Computed values

crystal	symmetry	functional	electrons per atom (filled shells, O 2p)	band centre from the valence band top (filled shells, O 2p) [eV]
V3W(PO4)6	#1	r2SCAN+U	5.0	-4.09